CH$_{3}$CH$_{2}$I* dissociation to CH$_{2}$CH$_{2}$I* + H* on N(CH$_{3}$)$_{2}$/Mo(110) with 4.5 N(CH$_{3}$)$_{2}$ species/nm² (simulation cell of 1.12 nm² in the surface plane) was studied in harmonic transition-state theory on rev-vdW-DF2 (remark: this method missed its lab check on clean surfaces' barriers; the layer rearranges into a higher form than its reference, and a lower one may exist; a lower path, on which other bonds change too, may exist; may be too fast, as any rise to the separated fragments isn't counted; a reactant or product has no intact minimum), where its log10 of the reaction probability per collision from the gas (300 °C, if the layer doesn't block it) equals -6.8.